Computed values

According to PET-MAD-S 1.6 (machine-learned potential), GeMoS4 [Imma] (remark: without LO-TO splitting) has a top optical phonon of 395 cm-1. According to GFN1-xTB (tight binding), a 2D slab of MoNb2S6 has a density of states within about 0.2 eV of the Fermi level of 1.036 states/eV per atom.